{"formula": "a shorted capacitor of polar (Pca21) Hf0.5Zr0.5O2 (001) between NbN(110) electrodes", "case": "8 cation planes thick, ordered alloy, rock-salt NbN strained to fit the film, abrupt single-domain model, polarization counted from cubic fluorite", "xc": "LDA on r2SCAN+rVV10 geometries", "remark": "not checked against measurements", "out-of-plane internal field E_int in the film (positive if parallel to the polarization) [MV/cm]": -8.1}
{"formula": "hexagonal boron nitride", "case": "H–N complex (H_i–N_B), at the measured lattice, charge 0, Cs symmetry, local vibrational mode: the only one, mainly a stretch of N-H", "xc": "r²SCAN", "harm. freq. [cm-1]": 3608, "harmonic vibrational frequency of the deuterated defect (H → D) [cm-1]": 2640, "harmonic LVM frequency for ¹⁵N instead of ¹⁴N at one nitrogen located 1.00 Å from the defect hydrogen [cm-1]": 3600}
{"formula": "the aqueous cleavage of the Si-O bond of SiF3-OSi(OH)3 (a cluster model of SiO2) by H3PO4 with H3O⁺", "case": "3 further explicit waters, etchant at 1 mol/L, its parts already together, an alternative to the lowest path found, associative path", "xc": "LC-ωPBE-D3(BJ)/SMD//B3LYP-D4", "remark": "this method missed its lab check", "ΔG‡(25 °C, largest rise from reactants or any earlier minimum) [kJ/mol]": 60.0}
{"formula": "zinc-blende GaP", "sg": "F-43m", "case": "vacancy of Ga next to a vacancy of P, charge 0, atom: P with 4 Ga at 2.31 to 2.41 Å, 3.9 Å from the defect", "xc": "r2SCAN ΔSCF", "remark": "such values missed their lab check, which had only other elements; one k-point can split like atoms by about 0.3 eV", "E_B(P 2p) − E_B(P 2p, perfect crystal) [eV]": 0.37, "initial-state component of the phosphorus 2p XPS chemical shift, referenced to the defect-free host [eV]": 0.40, "final-state contribution to the P 2p core-level shift relative to the perfect crystal [eV]": -0.03}
{"formula": "alpha-cristobalite SiO2 (101) surface carrying 4.9 × 10¹⁴ single silanols/cm²", "case": "band of the O-H stretch of weakly hydrogen-bonded OH bonded to Ru and Si (one mode per cell) at the reacting site after the step O-H* + Ru(EtCp)(dmpd) → O-Ru(dmpd)* + EtCpH (dmpd = 2,4-dimethylpentadienyl), computational cell 1.6 nm² in area", "xc": "rev-vdW-DF2", "remark": "such values missed their lab check in r2SCAN+rVV10; the product may have lower forms", "harm. freq. [cm-1]": 3477}
{"formula": "defect complex of an oxygen vacancy and an added hydrogen atom near the a-ZrO2/a-Al2O3 heterointerface", "case": "1.8 Å from interface 1 on the amorphous ZrO2 side", "xc": "HSE", "remark": "one site in one model; a lower structure may be missing; the passivant doesn't stay bonded at the defect; its depth differs with its charge; not checked against measurements", "E_b(H) at constant q = +2 (vs. free H atom, E_b > 0 means bound) [eV]": 0.48, "H binding energy with E_F at the valence band edge of a-ZrO2 (free-atom reference, positive = bound) [eV]": 4.71, "H binding energy with E_F at midgap of a-ZrO2 (free-atom reference, positive = bound) [eV]": 2.18}
{"formula": "clean (0001) face of α-phase Al2O3", "case": "etch step Br2(g) → Br (on 1 Al) + Br (on 1 O), with the surface's O-Al formed (Br2 breaking its Br-Br bond), simulation box with 1.37 nm² in-plane area", "xc": "transition-state theory on HSE06-D3(BJ)//r2SCAN+rVV10", "remark": "not checked against measurements", "log base 10 of the number of barrier crossings per second per open site from the gas at 600 °C and 1 Torr": 3.7, "log10 of the forward rate constant (s⁻¹) at 25 °C, starting from the adsorbed reactant": 6.2, "log10 of the forward rate constant (s⁻¹) at 250 °C, starting from the adsorbed reactant": 8.9, "log10 of the forward rate constant (s⁻¹) at 600 °C, starting from the adsorbed reactant": 10.3}
{"formula": "reaction Ir(EtCp)(chd)* → Ir(EtCp)* + chd* on Ir(111) precovered with 5.6 CO per nm²", "case": "1.61 nm² cell, chd: 1,3-cyclohexadiene", "xc": "harmonic transition-state theory on RPBE//rev-vdW-DF2", "remark": "the barrier may be too high, as the path starts above the reactants' lowest state; DFT didn't follow the whole path; may be too fast, as any rise to the separated fragments isn't counted; the reactant is unbound in this method, so this means little", "200 °C forward rate constant, log10(k/s⁻¹)": -9.1, "300 °C forward rate constant, log10(k/s⁻¹)": -5.3, "400 °C forward rate constant, log10(k/s⁻¹)": -2.6}